Computed values

Compound & Space group & System & Functional & D(E) averaged from about 0.4 eV below to about 0.4 eV above EF [states/eV per atom] \\
\hline
Ta2GaC MAX phase & P63/mmc & Co substituting for Ta, 1 in 16 & HSE12 & 0.248 \\